Simulation summary

We ran DFT-PBEsol on the (1 0 0) surface of monoclinic Fe3Ni2 in C2/m (11.6 Å film) and found that its density of states within about 0.2 eV of the Fermi level is 1.059 states/eV per atom, its spin polarisation near the Fermi level is -67.23 % and its largest spin moment on one atom is 2.751 μB.
When HfZrSe2Te2 in P-3m1 is calculated with vdW-DF (remark: doubtful), the density of states within about 0.4 eV of the Fermi level is 0.255 states/eV per atom.
When the (0 1 0) surface of orthorhombic PtGe2 in Pnnm (12.4 Å film) is calculated with DFT-PBEsol, the work function is 4.63 eV.
We ran PBE+D3 on the (10-10) surface of trigonal KAgBr2 in P-3m1 (11.0 Å film) and found that its electron affinity is 3.26 eV.
When the point defect Ga_Si in monoclinic TiSiO4 in C2 (1 in 6) is calculated with DFT-PBEsol, the lattice constant a is 5.636 Å, the lattice constant b is 9.687 Å, the lattice constant c is 9.083 Å, the mean distance from the doped site to its 4 nearest neighbours is 1.816 Å and the change in volume per atom is 0.781 %.
We ran DFT-PBE on the point defect Pb_Ti⁰ (site 1 of 2) in tetragonal Pb3ZrTi2O9 in P4mm (30-atom cell) and found that its largest shift of a host atom is 0.412 Å.
We ran DFT (LDA) on the (100) surface of In3GaTe2Se2 in C2 (4.1 Å film) (remark: doubtful: the cells may differ in a second way, such as a distortion that only some of them made, so their differences needn't come from the stated change) and found that its ionization energy is 5.34 eV.
When the (1 1 0) surface of tetragonal NbP in I41md (4.7 Å film) is calculated with DFT-PBE, the surface energy is 1.99 J/m2.
When the (10-10) surface of rhombohedral Li2MgAg4Zn in R-3m (6.6 Å film) is calculated with DFT-r2SCAN, the work function is 3.60 eV.
We ran DFT-PBE on the (0 0 1) surface of B20 CoGe in P213 (4.6 Å film) and found that its work function is 4.52 eV.
When the (110) surface of Pt in Fm-3m (9.8 Å film) is calculated with DFT-PBE, the density of states within about 0.2 eV of the Fermi level is 1.900 states/eV per atom.
We ran DFT-PBEsol on the (11-20) surface of rhombohedral BiAlO3 (5.4 Å film) (remark: doubtful: it includes the strain energy of another functional's geometry) and found that its surface energy is 1.23 J/m2.
We ran vdW-DF-cx on the (0 1 0) surface of orthorhombic TaNbAsP in Imm2 (5.1 Å film) and found that its work function is 4.58 eV.
When Ga substituting for Si (site 7 of 8) in SiGe in P21 (1 in 16) is calculated with DFT-PBE, the calculated widest gap near the Fermi level is 0.386 eV and the calculated gap between filled and empty levels is 0.000 eV. As measured, Si0.5Ge0.5 (alloy, amorphous) has an optical gap of 1.43 eV (film, hydrogenated a-Si,Ge:H, about 50 at.% Ge, magnetron sputtered, Tauc plot).
We ran PET-OMat-S (machine-learned potential) on TiIrSi2 in P21/m and found that its shear modulus (Hill average) is 53.06 GPa, its Young's modulus (Hill average) is 143.8 GPa, its Poisson's ratio (Hill average) is 0.355, its longitudinal speed of sound in a polycrystal is 5.256 km/s, its transverse speed of sound in a polycrystal is 2.493 km/s and its elastic Debye temperature is 343.2 K.
When the (110) surface of CsCl-type GdCd in Pm-3m (21.0 Å film) is calculated with DFT-PBEsol, the largest spin moment on one atom is 7.177 μB.